DFT results

the seventh transition state in the aqueous cleavage of the Si-N bond of Si(NH2)3-N(SiH3)2 (a cluster model of silicon nitride) by HF with H3PO4, 3 further explicit waters, etchant at 1 mol/L, its parts already together, associative path; at this point: Si-O breaks by B3LYP-D4/C-PCM → length of the Si–N bond to the leaving group 1.739 Å, magnitude of the imaginary wavenumber 48 1/cm
amorphous oxide with a metal composition of In:Ga:Zn = 2:3:1, O atom (neighbours Ga at 1.88 Å (which has 4 O), In at 2.05 Å (5 O), In at 2.36 Å (7 O), In at 2.44 Å (6 O); 2.31 Å from the defect) at an O vacancy (charge +2; the missing O was bonded to 3 In and 1 Ga; nearest metals In at 2.4 Å, In at 2.4 Å, In at 2.5 Å, Ga at 2.6 Å and Ga at 2.6 Å), smeared by 1 eV, energy axis anchored to the peak position measured for ZnO by r²SCAN with a full core hole (remark: such values missed their lab check; a learned potential made the glass; includes a lasting rearrangement of the glass) → O K-edge onset energy (σ = 0.25 Mb) 531.85 eV, O K-edge absorption centroid position in the 528–548 eV window 538.39 eV, location of the 1st of 4 maxima in the O K-edge absorption cross-section 533.6 eV, O K-edge NEXAFS peak energy (2nd peak out of 4) 536.5 eV, O K-edge photoabsorption peak location (no. 3 of 4) 538.9 eV, position of the 4th of 4 absorption peaks at the O K edge 543.7 eV
ZrN (100) surface, bare before adsorption, with 7.2 × 10¹⁴ Br atoms/cm² adsorbed, simulation cell with a 0.84 nm² cross-section parallel to the surface by rev-vdW-DF2//r²SCAN+rVV10 → electron work function 5.56 eV, work-function difference, modified minus unmodified surface 2.84 eV
interstitial F at the coincidence interface of tetragonal MoSi2(110) with N-terminated wurtzite AlN(000-1), one impurity atom per 0.71 nm², near-coincidence match of 4:9 surface cells, in-plane rotation 0.1°, misfit accommodated by straining AlN -2.8% and -3.1% by r2SCAN meta-GGA (remark: not checked against measurements; an idealized interface, with no sites tried inside the AlN; a lower, rearranged form isn't counted; a lower, rearranged form on a fracture surface isn't counted; the conductor would break within itself first; the fracture surfaces are metastable) → free surface segregation energy, bulk MoSi$_{2}$ interstitial site → MoSi$_{2}$ fracture surface (negative when surface-bound) -6.63 eV
Ge(110):H, one H on each top Ge atom, after substituting Cl for 2.2 H per nm², simulation cell with a 1.36 nm² cross-section parallel to the surface by r²SCAN+rVV10 → pre-modification mean Bader charge of surface Ge that becomes bonded to 1 added Cl 0.31 e, avg. Bader partial charge, surface Ge carrying 1 added Cl, after modification 0.45 e, starting mean length of the surviving Ge–Ge back bonds at surface Ge to which 1 added Cl will be bonded 2.433 Å, average length of the unbroken Ge–Ge back bonds after surface modification, for surface Ge atoms with 1 added Cl attached 2.435 Å
amorphous In-Zn mixed oxide with a molar In-to-Zn ratio of 2:1, In atom (bonded to 6 O; 2.03 Å from the defect) at an O vacancy (charge +2; the missing O was bonded to 3 In and 1 Zn; nearest metals In at 2.0 Å, Zn at 2.4 Å, In at 2.5 Å, In at 2.6 Å and Zn at 3.2 Å) by r2SCAN meta-GGA (remark: such values missed their lab check, which had only other elements; a learned potential made the glass) → ¹¹⁵In NQCC (C_Q) -107 MHz, EFG asymmetry parameter η 0.77
β-Si$_{3}$N$_{4}$(0001) slab with 6.0 NH$_{2}$ and 6.0 NH surface sites per nm², reaction N-H* + Al(iBu)3 → N-Al(iBu)2* + isobutane (first ligand exchange), calculated in a cell of 1.50 square nanometers by transition-state theory on r²SCAN+rVV10 (remark: this method missed its lab check on barriers) → log_10 k(100 °C) for barrier crossing by the adsorbed reactant (k in s⁻¹) -3.6, log_10 k(200 °C) for barrier crossing by the adsorbed reactant (k in s⁻¹) -0.2, log_10 k(300 °C) for barrier crossing by the adsorbed reactant (k in s⁻¹) 2.0, log_10 k(400 °C) for barrier crossing by the adsorbed reactant (k in s⁻¹) 3.6
α-alumina, hafnium-for-aluminum substitution paired with a vacancy on the oxygen sublattice (Hf$_{Al}$–V$_{O}$), most stable geometry for each charge state by HSE06 hybrid DFT (remark: not checked against measurements) → defect relaxation volume for q = 0 7.6 Å³
trimolybdenum silicide in Pm$\bar{3}$n, manganese-for-silicon substitution (Mn$_{Si}$) by optB86b-vdW on r²SCAN geometries (remark: not checked against measurements) → dissolution energy of Mn with elemental bulk Mn and Si as reference states 1.52 eV
amorphous Ga-Zn mixed oxide with a molar Ga-to-Zn ratio of 1:1, Ga atom (bonded to 4 O; 2.66 Å from the defect) at interstitial H (charge +1; as a hydroxyl; nearest metals Ga at 2.3 Å, Zn at 2.4 Å, Zn at 2.5 Å, Ga at 2.7 Å and Ga at 2.8 Å) by r2SCAN meta-GGA (remark: not checked against measurements; a learned potential made the glass; without the cell's charged background, about 0.2 eV higher per unit of positive charge; with the core hole its sign may differ) → initial-state Ga 1s core-level shift (CLS) from the mean Ga binding energy in the defect-free film 0.68 eV, initial-state Ga 1s core-level shift (CLS) from the same atom's binding energy in the pristine structure 0.26 eV
Rh in Fm-3m, N-N pair (interstitial N), 108-site supercell, 2.88 Å apart, sharing 2 host neighbours, each N beside 6 Rh by RPBE on rescaled r²SCAN geometries (remark: not checked against measurements) → binding energy E$_{b}$ (positive values indicate an attractive interaction) -0.212 eV
amorphous In-Ga-Zn oxide (In:Ga:Zn = 1:3:2), O atom (neighbours Ga at 1.87 Å (which has 4 O), Zn at 2.13 Å (5 O), Ga at 2.19 Å (5 O), In at 2.26 Å (6 O); 2.6 Å from the defect) at an O vacancy (charge +2; the missing O was bonded to 1 In and 2 Ga; nearest metals In at 2.2 Å, Ga at 2.4 Å, Ga at 2.8 Å, Ga at 2.9 Å and Zn at 3.0 Å) by LAK with a full core hole on r²SCAN geometries (remark: such values missed their lab check; a learned potential made the glass) → O K-edge absorption onset shift relative to the same atom without the defect 0.10 eV, centre-of-gravity shift of the O K-edge absorption spectrum with respect to the same atom in the defect-free cell -0.26 eV